Relaxed structures from a DFT study of interstitial H near the interface of HfO2 on In-terminated InP(001)

They can include metastable forms and reference structures, such as a clean host or a free molecule. Learned potentials proposed many of the starting structures, and made any amorphous part.

A periodic cell (H3Hf40In48O91P40, charge +1), relaxed in HSE06:
222
Lattice="11.8136 0 0 0 11.8136 0 -0.8021 0.7051 27.9106" pbc="T T T"
O 1.306 1.628 0.249
In 9.15 5.585 0.152
In 11.77 8.794 0.271
In 5.344 9.355 0.254
In 8.693 0.604 0.677
In 11.671 3.266 0.786
In 2.749 0.174 1.144
P 7.188 4.525 1.518
P 10.11 7.466 1.641
P 4.109 7.606 1.609
P 7.2 10.59 1.633
P 1.46 4.926 1.721
P 4.355 1.93 1.857
P 1.099 10.373 1.989
P 10.177 1.834 2.213
In 5.714 6.112 2.997
In 8.615 9.007 3.12
In 5.768 0.245 3.247
In 11.636 6.127 3.248
In 2.732 3.367 3.27
In 2.748 8.951 3.326
In 8.487 3.303 3.391
In 11.584 0.149 3.492
P 7.119 7.564 4.598
P 1.321 1.74 4.718
P 4.286 4.758 4.692
P 10.015 10.449 4.739
P 4.225 10.563 4.669
P 7.134 1.698 4.806
P 10.093 4.718 4.751
P 1.227 7.577 4.799
In 5.674 9.043 6.145
In 2.746 0.221 6.195
In 8.612 0.171 6.23
In 5.633 3.211 6.212
In 11.558 3.157 6.182
In 2.747 6.122 6.223
In 8.582 6.161 6.2
In 11.552 9.06 6.241
P 1.216 4.649 7.639
P 10.109 1.646 7.667
P 4.171 1.725 7.67
P 7.122 4.66 7.685
P 4.19 7.62 7.684
P 10.065 7.595 7.685
P 7.138 10.49 7.661
P 1.226 10.571 7.659
In 8.606 3.132 9.114
In 2.658 3.187 9.133
In 11.546 6.108 9.138
In 5.654 12.009 9.068
In 5.627 6.117 9.182
In 8.608 9.039 9.188
In 2.66 9.066 9.154
In -0.256 11.989 9.201
P 4.166 10.579 10.546
P 7.126 1.625 10.563
P 1.194 1.733 10.621
P 10.073 4.609 10.576
P 4.065 4.687 10.641
P 1.162 7.599 10.636
P 7.136 7.558 10.649
P 10.126 10.442 10.686
In 5.566 3.103 11.938
In 5.617 9.092 12.008
In 8.582 11.919 12.046
In 2.7 12.057 12.009
In -0.225 3.259 12.119
In 8.6 6.015 12.103
In 2.546 6.139 12.197
In -0.304 8.919 12.3
P 10.027 1.693 13.423
P 7.006 4.526 13.428
P 4.126 7.72 13.514
P 1.324 10.56 13.495
P 4.184 1.668 13.554
P 7.072 10.493 13.551
P 0.987 4.787 13.749
P 10.003 7.337 13.734
In 2.854 3.442 14.726
In 11.362 11.862 14.703
In 8.321 2.892 14.827
In 5.611 6.126 14.777
In 8.406 8.881 14.991
In 5.779 12.106 15.019
In 2.982 9.398 15.051
O 10.186 10.183 15.168
O 3.984 5.085 15.606
In 10.986 6.009 15.788
O 7.189 1.513 15.913
O 9.474 4.313 15.887
O 7.064 7.164 15.881
O 4.466 10.665 15.986
H 2.172 8.928 16.49
O -0.43 7.932 16.745
O 2.495 3.074 16.773
O -0.23 11.831 16.765
O 0.906 5.635 17.138
O 8.585 9.053 17.143
Hf 10.69 9.864 17.052
Hf 3.067 5.1 17.416
O 5.021 1.162 17.632
O 6.957 3.625 17.708
Hf 8.888 4.091 17.781
O 6.779 11.248 17.779
O 9.073 2.052 17.91
O 10.229 5.751 17.932
O 2.948 7.099 17.863
Hf 7.151 7.416 17.861
Hf 4.799 10.866 17.932
O -0.055 2.8 17.987
Hf 7.061 1.526 18.137
Hf 3.349 2.021 18.242
Hf 0.934 7.544 18.242
O 5.773 8.82 18.242
O 0.579 9.543 18.328
O 9.717 11.124 18.314
Hf 10.881 1.074 18.391
O 4.343 3.868 18.354
O 5.448 6.333 18.401
O 2.893 11.787 18.424
Hf 0.028 4.536 18.809
O 7.813 5.608 18.922
Hf 8.065 10.193 19.02
O 1.995 4.832 19.213
Hf 5.945 4.56 19.433
Hf 4.207 7.676 19.415
O 8.468 7.984 19.387
O 3.951 9.785 19.535
O 9.883 4.137 19.601
O 0.399 11.88 19.633
Hf 1.833 10.44 19.68
O 6.258 2.583 19.848
O -0.254 6.86 19.892
O 7.673 12.272 19.888
Hf 9.471 6.326 20
O 2.102 8.192 19.958
O 3.033 2.467 20.165
O 10.357 1.483 20.533
O 4.092 5.611 20.521
O 6.764 9.813 20.628
O 9.455 10.151 20.608
O 4.959 12.108 20.701
O 0.259 4.058 20.805
Hf 2.268 4.286 21.168
Hf 10.915 11.463 21.271
Hf 6.711 1.387 21.394
O 4.817 7.995 21.373
O 0.504 9.888 21.367
Hf 4.938 10.213 21.432
Hf 10.198 3.286 21.47
O 6.443 4.986 21.481
O 2.784 11.084 21.512
O 9.249 5.199 21.717
Hf 0.949 7.791 21.72
Hf 3.324 1.249 21.769
O 8.194 2.726 22.068
Hf 8.182 9.881 22.122
O 1.912 2.662 22.33
Hf 4.965 6.13 22.315
O 1.778 5.974 22.367
O 4.945 2.089 22.541
O 8.2 7.956 22.489
O 6.693 11.386 22.618
O 0.39 12.248 22.652
O 9.655 11.165 22.872
O -0.488 7.714 22.967
O 2.259 8.754 22.993
O 3.849 4.527 23.088
Hf 7.806 4.585 23.144
O 11.116 3.361 23.293
Hf 1.582 10.669 23.287
O 4.586 10.176 23.422
O 2.703 0.763 23.785
O 6.492 6.068 23.837
Hf 0.7 2.036 23.936
O 4.001 6.796 24.107
O 6.468 3.288 24.3
O 9.048 5.893 24.299
O 8.017 9.802 24.259
Hf 4.528 2.994 24.386
Hf 2.184 5.657 24.393
O -0.087 10.004 24.377
Hf 8.032 7.706 24.459
Hf 6.228 10.833 24.613
O 8.865 3.393 24.662
O 2.083 3.577 24.686
O 10.8 0.852 24.817
O 0.139 5.862 24.825
O 5.97 8.468 24.778
Hf 3.693 8.792 24.772
Hf 9.835 10.752 24.849
Hf -0.138 8.006 24.927
O 5.244 0.914 24.981
O 2.434 10.364 25.134
Hf 10.384 4.62 25.16
O 1.936 7.568 25.263
O 7.897 11.977 25.283
O 9.77 8.523 25.4
Hf 7.649 2.099 25.549
Hf 5.472 6.548 25.681
Hf 3.386 12.084 25.782
O -0.172 3.169 25.908
O 4.891 4.638 25.943
O 1.374 1.183 25.955
O 4.8 10.423 26.101
O 3.657 2.387 26.368
O 7.325 6.851 26.385
O 4.135 7.736 26.621
Hf -0.697 1.173 26.696
Hf 1.793 3.248 26.664
O 2.187 5.199 26.719
O 10.452 11.061 26.887
O 9.229 1.843 27
H 7.447 9.229 27.027
O 0.258 8.2 27.084
O 9.822 5.032 27.158
O 6.656 2.417 27.286
H 7.576 9.905 27.318
In 2.064 7.167 27.491
In 5.022 3.588 27.799
O 3.181 11.636 27.775

A periodic cell (H3Hf40In48O91P40, net moment 1 μB), relaxed in HSE06:
222
Lattice="11.8136 0 0 0 11.8136 0 -0.8021 0.7051 27.9106" pbc="T T T"
O 1.27 1.679 0.217
In 9.242 5.449 0.157
In 11.733 8.781 0.279
In 5.359 9.382 0.296
In 8.691 0.642 0.684
In 11.627 3.348 0.79
In 2.717 0.188 1.133
P 7.093 4.584 1.513
P 10.037 7.513 1.641
P 4.076 7.645 1.615
P 1.459 4.96 1.747
P 7.188 10.64 1.659
P 4.308 1.943 1.854
P 1.061 10.401 1.978
P 10.173 1.866 2.22
In 5.636 6.115 3.01
In 8.622 9.061 3.136
In 11.579 6.176 3.21
In 5.729 0.281 3.252
In 2.715 3.389 3.284
In 8.443 3.351 3.333
In 2.708 8.989 3.325
In 11.547 0.162 3.496
P 7.086 7.592 4.583
P 1.288 1.759 4.724
P 10.056 4.742 4.73
P 4.237 4.778 4.742
P 4.197 10.585 4.681
P 7.114 1.74 4.797
P 1.188 7.602 4.796
P 9.991 10.49 4.79
In 5.652 9.055 6.14
In 2.717 0.245 6.198
In 8.579 0.218 6.24
In 5.613 3.23 6.22
In 11.518 3.185 6.166
In 2.694 6.149 6.236
In 8.548 6.187 6.178
In 11.53 9.08 6.253
P 1.172 4.666 7.65
P 4.148 1.741 7.681
P 10.084 1.68 7.682
P 7.103 4.685 7.692
P 4.161 7.64 7.691
P 10.035 7.606 7.688
P 7.111 10.513 7.664
P 1.206 10.591 7.675
In 2.63 3.206 9.13
In 8.581 3.16 9.122
In 11.511 6.123 9.145
In 5.628 12.022 9.073
In 5.6 6.135 9.18
In 2.641 9.085 9.162
In 8.582 9.057 9.181
In 11.531 12.011 9.201
P 7.105 1.639 10.569
P 1.175 1.748 10.63
P 10.05 4.624 10.595
P 4.042 4.699 10.647
P 1.141 7.61 10.641
P 4.148 10.592 10.561
P 7.114 7.573 10.651
P 10.105 10.454 10.688
In 5.543 3.112 11.94
In 5.602 9.103 12.013
In 8.56 11.928 12.046
In 2.68 12.07 12.014
In -0.245 3.269 12.125
In 8.579 6.034 12.108
In 2.526 6.151 12.2
In -0.324 8.93 12.299
P 10.014 1.693 13.425
P 6.989 4.533 13.428
P 4.111 7.727 13.518
P 1.312 10.566 13.499
P 4.17 1.673 13.564
P 7.059 10.499 13.56
P 9.992 7.344 13.738
P 0.973 4.792 13.759
In 2.842 3.447 14.735
In 11.35 11.865 14.707
In 8.305 2.894 14.821
In 5.603 6.136 14.777
In 8.4 8.887 14.995
In 5.764 12.108 15.032
In 2.972 9.404 15.058
O 10.182 10.183 15.174
O 3.983 5.084 15.604
In 10.998 6.004 15.783
O 7.189 1.508 15.91
O 9.474 4.304 15.872
O 7.06 7.171 15.876
O 4.464 10.656 15.999
H 2.159 8.925 16.49
O -0.415 7.925 16.741
O 2.506 3.072 16.78
O -0.218 11.817 16.765
O 0.928 5.63 17.136
O 8.594 9.041 17.144
Hf 10.701 9.853 17.054
Hf 3.091 5.099 17.426
O 5.032 1.152 17.627
O 6.971 3.612 17.704
Hf 8.902 4.077 17.769
O 6.79 11.237 17.78
O 9.084 2.036 17.903
O 10.244 5.734 17.909
O 2.965 7.1 17.86
Hf 7.164 7.407 17.859
Hf 4.81 10.857 17.946
O -0.041 2.784 17.98
Hf 7.072 1.516 18.14
Hf 3.361 2.012 18.245
Hf 0.949 7.534 18.241
O 5.792 8.811 18.253
O 0.59 9.532 18.331
O 9.729 11.11 18.317
Hf 10.894 1.06 18.395
O 4.361 3.855 18.353
O 5.458 6.319 18.385
O 2.907 11.778 18.43
Hf 0.048 4.525 18.799
O 7.828 5.596 18.91
Hf 8.074 10.181 19.03
O 2.014 4.826 19.212
Hf 5.96 4.553 19.434
Hf 4.222 7.661 19.421
O 8.482 7.97 19.386
O 3.961 9.772 19.539
O 9.902 4.124 19.581
O 0.417 11.868 19.632
Hf 1.847 10.423 19.688
O 6.267 2.573 19.844
O -0.242 6.837 19.876
O 7.682 12.26 19.887
Hf 9.488 6.31 19.992
O 2.114 8.176 19.958
O 3.051 2.457 20.165
O 10.367 1.459 20.52
O 4.119 5.616 20.509
O 6.777 9.802 20.634
O 9.463 10.136 20.611
O 4.97 12.092 20.695
O 0.274 4.044 20.79
Hf 2.281 4.28 21.173
Hf 10.932 11.442 21.275
Hf 6.715 1.376 21.397
Hf 10.202 3.264 21.448
O 4.83 7.991 21.376
O 0.521 9.873 21.359
Hf 4.952 10.199 21.448
O 6.46 4.98 21.471
O 2.806 11.065 21.523
O 9.265 5.183 21.697
Hf 0.971 7.775 21.732
Hf 3.336 1.238 21.772
O 8.203 2.712 22.042
Hf 8.193 9.868 22.135
O 1.931 2.654 22.325
Hf 4.986 6.125 22.322
O 1.808 5.963 22.364
O 4.955 2.073 22.542
O 8.204 7.949 22.5
O 6.698 11.373 22.622
O 0.409 12.226 22.648
O 9.672 11.148 22.872
O -0.477 7.712 22.961
O 2.265 8.736 23.006
O 3.874 4.524 23.069
Hf 7.815 4.573 23.142
O -0.665 3.327 23.24
Hf 1.602 10.653 23.299
O 4.611 10.145 23.437
O 2.706 0.755 23.791
O 6.509 6.056 23.835
Hf 0.732 2.015 23.941
O 4.03 6.799 24.108
O 6.48 3.284 24.297
O 9.075 5.874 24.261
O 8.031 9.793 24.271
Hf 4.531 2.987 24.401
Hf 2.236 5.646 24.411
O -0.064 9.986 24.378
Hf 8.062 7.685 24.478
O 8.888 3.366 24.611
Hf 6.242 10.827 24.63
O 2.16 3.556 24.679
O 10.826 0.823 24.808
O 0.199 5.856 24.765
O 5.999 8.449 24.813
Hf 3.719 8.775 24.815
Hf -0.109 7.989 24.932
Hf 9.858 10.738 24.853
O 5.244 0.903 24.983
Hf 10.452 4.583 25.049
O 2.457 10.354 25.142
O 1.964 7.563 25.292
O 7.903 11.982 25.276
O 9.795 8.511 25.391
Hf 7.672 2.107 25.547
Hf 5.513 6.537 25.706
O -0.1 3.102 25.779
Hf 3.396 12.074 25.806
O 4.873 4.631 25.913
O 1.407 1.145 25.991
O 4.817 10.412 26.125
O 3.675 2.379 26.388
O 7.376 6.791 26.386
O 4.162 7.707 26.64
Hf -0.691 1.178 26.691
Hf 1.804 3.233 26.661
O 2.175 5.191 26.715
O 10.462 11.06 26.879
O 9.238 1.843 26.99
O 9.987 4.965 26.989
O 0.251 8.203 27.084
H 7.45 9.21 27.061
O 6.664 2.448 27.276
H 7.573 9.901 27.32
In 2.049 7.155 27.522
In 5.019 3.612 27.81
O 3.189 11.645 27.796

A periodic cell (H3Hf40In48O91P40, charge -1), relaxed in HSE06:
222
Lattice="11.8136 0 0 0 11.8136 0 -0.8021 0.7051 27.9106" pbc="T T T"
O 1.371 1.629 0.191
In 9.173 5.575 0.249
In 11.715 8.863 0.25
In 5.293 9.358 0.299
In 8.665 0.172 0.58
In 11.408 3.31 0.796
In 2.713 0.176 1.153
P 7.034 4.555 1.506
H 10.027 4.538 1.571
P 4.012 7.606 1.626
P 10.019 7.605 1.63
P 1.381 4.857 1.683
P 4.311 1.91 1.903
P 6.918 10.584 1.854
P 1.057 10.382 2.012
P 10.028 1.627 2.094
In 5.571 6.066 2.999
In 11.523 6.117 3.145
In 8.48 9.031 3.14
In 8.434 3.224 3.239
In 2.642 3.335 3.248
In 2.648 8.935 3.348
In 5.58 0.243 3.395
In 11.476 0.126 3.478
P 7.02 7.514 4.606
P 1.22 1.715 4.722
P 4.173 4.724 4.721
P 9.998 4.67 4.678
P 7.077 1.712 4.816
P 1.119 7.529 4.787
P 9.931 10.426 4.774
P 4.074 10.521 4.781
In 11.465 3.158 6.144
In 2.611 0.211 6.237
In 8.539 0.173 6.225
In 5.57 3.2 6.21
In 2.649 6.108 6.219
In 8.508 6.103 6.155
In 5.601 9.004 6.156
In 11.47 9.024 6.232
P 1.131 4.626 7.643
P 10.042 1.645 7.675
P 4.095 1.712 7.675
P 7.052 4.646 7.702
P 9.982 7.548 7.674
P 4.11 7.59 7.702
P 1.121 10.538 7.696
P 7.072 10.474 7.663
In 8.543 3.124 9.115
In 2.595 3.18 9.127
In 11.479 6.094 9.132
In 5.589 11.999 9.056
In 5.563 6.105 9.188
In 8.549 9.019 9.168
In 2.598 9.055 9.158
In 11.478 11.986 9.209
P 4.115 10.569 10.549
P 7.064 1.611 10.566
P 1.142 1.722 10.628
P 10.019 4.597 10.585
P 1.106 7.58 10.642
P 4.005 4.671 10.655
P 7.082 7.55 10.653
P 10.061 10.422 10.689
In 5.519 3.095 11.943
In 5.579 9.095 12.008
In 8.525 11.908 12.041
In 2.661 12.055 12.008
In -0.268 3.256 12.117
In 8.564 6.021 12.101
In 2.502 6.138 12.204
In -0.345 8.918 12.294
P 9.989 1.68 13.406
P 6.974 4.523 13.419
P 4.093 7.72 13.516
P 1.3 10.55 13.494
P 4.146 1.66 13.569
P 7.03 10.492 13.563
P 9.978 7.338 13.731
P 0.951 4.776 13.76
In 2.831 3.448 14.74
In 11.34 11.867 14.688
In 8.301 2.897 14.816
In 5.608 6.143 14.768
In 8.399 8.895 14.99
In 5.758 12.118 15.042
In 2.974 9.407 15.059
O 10.176 10.188 15.164
O 3.986 5.085 15.582
O 9.477 4.304 15.848
In 11.016 6.016 15.771
O 7.198 1.507 15.902
O 7.06 7.187 15.864
O 4.47 10.65 16.004
H 2.152 8.933 16.486
O -0.395 7.944 16.722
O -0.214 11.831 16.742
O 2.522 3.089 16.786
Hf 10.713 9.867 17.046
O 0.964 5.656 17.116
O 8.609 9.049 17.136
Hf 3.125 5.125 17.422
O 5.058 1.164 17.605
O 7 3.626 17.692
Hf 8.931 4.084 17.754
O 3 7.125 17.845
O 6.812 11.251 17.785
O 9.1 2.043 17.889
O -0.048 2.813 17.947
O 10.271 5.741 17.865
Hf 7.189 7.426 17.851
Hf 4.833 10.871 17.948
Hf 7.092 1.53 18.143
Hf 3.396 2.034 18.241
Hf 0.98 7.559 18.219
O 4.397 3.877 18.338
O 5.821 8.828 18.261
O 0.608 9.554 18.317
O 9.753 11.12 18.317
Hf 10.912 1.081 18.381
O 5.479 6.337 18.37
O 2.933 11.801 18.418
Hf 0.079 4.549 18.779
O 7.857 5.618 18.885
Hf 8.095 10.198 19.046
O 2.048 4.849 19.193
Hf 5.991 4.582 19.43
Hf 4.247 7.679 19.423
O 8.505 7.99 19.383
O 3.982 9.791 19.529
O 9.932 4.161 19.569
O 0.441 11.893 19.605
Hf 1.869 10.448 19.677
O 6.286 2.6 19.832
O -0.217 6.846 19.834
O 2.136 8.195 19.941
O 7.708 12.29 19.885
Hf 9.524 6.327 19.969
O 3.084 2.483 20.151
O 10.399 1.494 20.502
O 4.149 5.645 20.501
O 6.799 9.831 20.642
O 9.477 10.16 20.621
O 5.003 12.121 20.683
O 0.314 4.067 20.761
Hf 2.317 4.315 21.162
O 0.553 9.907 21.336
Hf 10.96 11.477 21.26
Hf 6.752 1.427 21.404
O 4.845 8.021 21.373
Hf 4.973 10.228 21.445
Hf 10.237 3.3 21.45
O 6.498 5.035 21.454
O 2.842 11.094 21.498
O 9.312 5.242 21.686
Hf 1.018 7.81 21.735
Hf 3.387 1.272 21.769
O 8.236 2.769 22.008
Hf 8.205 9.927 22.159
O 1.989 2.696 22.312
Hf 5.018 6.153 22.333
O 1.839 5.991 22.354
O 5.008 2.12 22.529
O 8.186 8.02 22.548
O 6.722 11.436 22.612
O 0.444 12.269 22.609
O -0.441 7.759 22.948
O 9.699 11.199 22.857
O 2.308 8.771 22.983
O 3.934 4.553 23.06
Hf 7.864 4.648 23.14
O -0.598 3.374 23.2
Hf 1.635 10.696 23.275
O 4.671 10.17 23.437
O 2.731 0.753 23.744
O 6.521 6.073 23.848
Hf 0.771 2.071 23.912
O 4.044 6.82 24.13
O 6.561 3.311 24.319
O 9.1 5.976 24.263
O 8.033 9.884 24.312
O -0.037 10.044 24.338
Hf 4.611 3.035 24.421
Hf 2.247 5.689 24.421
O 8.972 3.476 24.522
Hf 8.063 7.767 24.527
Hf 6.254 10.951 24.633
O 2.228 3.601 24.676
O 10.862 0.91 24.755
O 0.214 5.929 24.773
O 6.015 8.447 24.832
Hf 3.767 8.809 24.824
Hf 9.898 10.834 24.838
O 5.192 0.938 24.936
Hf -0.093 8.061 24.926
Hf 10.454 4.693 25.119
O 2.49 10.382 25.119
O 7.951 12.128 25.187
O 1.981 7.628 25.294
O 9.816 8.604 25.393
Hf 7.841 2.219 25.6
Hf 5.527 6.55 25.735
O -0.044 3.223 25.783
Hf 3.386 12.111 25.792
O 1.443 1.234 25.89
O 4.953 4.62 25.943
O 4.858 10.462 26.134
O 3.709 2.405 26.43
O 7.388 6.815 26.414
Hf -0.625 1.27 26.655
Hf 1.839 3.286 26.666
O 2.218 5.252 26.669
O 4.186 7.752 26.657
O 10.644 11.133 26.805
O 9.41 2.097 26.921
O 9.885 5.097 27
O 0.226 8.236 27.084
O 6.724 2.307 27.294
In 2.016 7.18 27.519
In 5.102 3.503 27.829
H 8.438 11.223 27.76
O 3.12 11.621 27.761

A periodic cell (H3Hf40In48O91P40, charge -1), relaxed in HSE06:
222
Lattice="11.8136 0 0 0 11.8136 0 -0.8021 0.7051 27.9106" pbc="T T T"
O 1.364 1.646 0.194
In 9.133 5.547 0.157
In 6.097 2.883 0.339
In 11.756 8.839 0.275
In 5.338 9.412 0.282
In 8.927 0.27 0.701
In 11.692 3.242 0.787
H 9.925 10.594 0.791
In 2.757 0.205 1.123
P 10.108 7.46 1.632
P 4.142 7.58 1.596
P 7.41 4.543 1.848
P 1.454 4.913 1.766
P 7.056 10.612 1.757
P 4.368 1.895 1.976
P 1.148 10.378 2.01
P 10.184 1.825 2.212
In 5.757 6.131 3.054
In 8.59 9.031 3.071
In 2.731 3.376 3.316
In 11.625 6.119 3.258
In 2.788 8.939 3.319
In 5.718 0.215 3.376
In 11.597 0.166 3.47
In 8.663 3.253 3.589
P 4.306 4.761 4.732
P 7.158 7.586 4.654
P 10.03 10.444 4.727
P 1.342 1.723 4.767
P 1.244 7.577 4.802
P 4.197 10.524 4.779
P 7.162 1.672 4.886
P 10.198 4.738 4.901
In 5.656 3.206 6.241
In 2.759 6.129 6.236
In 8.597 6.17 6.243
In 5.701 9.03 6.195
In 11.56 9.063 6.226
In 2.737 0.207 6.254
In -0.178 3.141 6.263
In 8.646 11.949 6.258
P 10.13 1.633 7.705
P 4.187 1.721 7.705
P 1.267 4.66 7.702
P 7.134 4.662 7.724
P 4.202 7.611 7.724
P 10.089 7.61 7.717
P 7.164 10.481 7.712
P 1.213 10.556 7.702
In 8.621 3.125 9.129
In 5.673 12.008 9.09
In 2.697 3.186 9.175
In -0.25 6.115 9.159
In 5.636 6.111 9.213
In 8.629 9.033 9.223
In 2.668 9.061 9.173
In -0.252 11.98 9.238
P 7.138 1.628 10.589
P 1.209 1.732 10.64
P 10.082 4.612 10.587
P 4.177 10.577 10.563
P 4.086 4.687 10.687
P 1.176 7.601 10.665
P 7.144 7.556 10.676
P 10.133 10.44 10.727
In 5.582 3.097 11.969
In 5.621 9.089 12.026
In 2.714 12.057 12.021
In -0.215 3.262 12.121
In 8.61 6.013 12.119
In 8.583 11.919 12.069
In 2.555 6.14 12.222
In -0.291 8.921 12.322
P 10.037 1.699 13.422
P 7.011 4.534 13.447
P 4.131 7.722 13.536
P 1.332 10.57 13.504
P 4.189 1.663 13.573
P 7.067 10.498 13.563
P 10.017 7.338 13.736
P 0.985 4.788 13.752
In 2.847 3.44 14.725
In 11.367 11.873 14.707
In 8.327 2.891 14.826
In 5.614 6.127 14.809
In 8.417 8.886 14.981
In 5.774 12.098 15.049
In 2.979 9.399 15.064
O 10.189 10.195 15.155
O 3.968 5.083 15.587
In 10.983 6.014 15.795
O 7.095 7.194 15.84
O 7.206 1.503 15.89
O 9.488 4.312 15.861
O 4.462 10.652 15.995
H 2.131 8.959 16.484
O -0.436 7.945 16.727
O 2.469 3.083 16.761
O -0.238 11.844 16.761
O 0.899 5.642 17.128
O 8.598 9.06 17.131
Hf 10.682 9.874 17.05
Hf 3.064 5.109 17.414
O 5.017 1.172 17.585
O 6.963 3.639 17.641
Hf 8.888 4.099 17.756
O 2.933 7.116 17.806
Hf 7.179 7.431 17.833
O 6.776 11.261 17.755
O 9.069 2.06 17.888
O 10.216 5.758 17.897
Hf 4.795 10.888 17.943
O -0.082 2.819 17.98
Hf 7.06 1.539 18.118
Hf 3.344 2.027 18.219
O 5.457 6.334 18.236
Hf 0.925 7.55 18.231
O 4.346 3.861 18.307
O 5.815 8.838 18.251
O 0.563 9.551 18.312
O 9.715 11.129 18.317
Hf 10.873 1.087 18.396
O 2.887 11.802 18.405
Hf 0.015 4.555 18.812
O 7.806 5.625 18.889
Hf 8.048 10.212 19.035
O 1.989 4.836 19.204
Hf 4.227 7.664 19.337
Hf 5.94 4.587 19.384
O 8.462 7.991 19.388
O 3.925 9.782 19.487
O 9.855 4.157 19.583
O 0.399 11.896 19.616
Hf 1.821 10.436 19.671
O 6.275 2.605 19.796
O -0.274 6.843 19.857
O 2.09 8.187 19.922
O 7.672 12.282 19.851
Hf 9.453 6.324 20.005
O 3.057 2.476 20.132
O 4.171 5.712 20.337
O 10.336 1.484 20.52
O 6.76 9.847 20.642
O 9.425 10.156 20.613
O 4.968 12.086 20.652
O 0.217 4.064 20.795
Hf 2.244 4.271 21.173
O 4.84 8.021 21.28
O 0.492 9.893 21.313
Hf 10.908 11.454 21.257
Hf 6.699 1.397 21.376
O 6.45 4.975 21.413
Hf 4.91 10.177 21.404
Hf 10.157 3.294 21.459
O 2.795 11.078 21.493
Hf 3.341 1.244 21.733
O 9.218 5.208 21.711
Hf 0.962 7.785 21.716
O 8.153 2.732 22.079
O 1.857 2.603 22.244
Hf 4.966 6.138 22.209
Hf 8.163 9.898 22.155
O 1.754 5.981 22.325
O 4.976 2.096 22.489
O 8.145 7.978 22.533
O 6.751 11.466 22.631
O 0.385 12.226 22.629
O 3.781 4.504 22.735
O -0.491 7.723 22.942
O 2.262 8.791 22.933
O 9.67 11.138 22.869
Hf 7.778 4.581 23.181
O 11.063 3.351 23.259
Hf 1.572 10.666 23.285
O 4.692 10.119 23.4
O 2.752 0.786 23.738
O 6.451 6.049 23.771
Hf 0.664 2.04 23.894
O 3.998 6.936 23.873
Hf 4.421 3.042 24.314
O 9.02 5.888 24.29
O 7.989 9.819 24.301
O -0.077 9.971 24.347
Hf 2.32 5.661 24.373
O 6.364 3.4 24.497
Hf 7.975 7.698 24.506
O 2.027 3.566 24.566
Hf 6.244 10.933 24.628
O 8.81 3.405 24.669
O 10.789 0.853 24.764
O 0.115 5.856 24.826
Hf 3.73 8.783 24.758
Hf 9.866 10.738 24.843
Hf -0.152 7.948 24.921
O 5.969 8.351 24.874
O 5.264 0.918 24.953
O 2.482 10.384 25.087
Hf 10.377 4.62 25.164
O 4.152 4.875 25.197
O 1.94 7.565 25.199
O 9.752 8.503 25.402
O 7.904 12.015 25.352
Hf 5.389 6.43 25.624
Hf 7.62 2.137 25.665
O -0.162 3.152 25.835
Hf 3.401 12.121 25.754
O 1.384 1.176 25.88
O 4.835 10.428 26.11
O 3.669 2.417 26.266
O 7.273 6.635 26.37
Hf -0.674 1.194 26.642
Hf 1.829 3.263 26.571
O 4.076 7.655 26.556
O 2.017 5.195 26.774
O 10.624 11.045 26.784
O 9.3 1.921 26.975
O 0.264 8.222 27.08
O 9.847 5.027 27.168
H 5.068 5.034 27.253
O 6.715 2.308 27.455
In 2.053 7.167 27.464
O 3.169 11.67 27.743
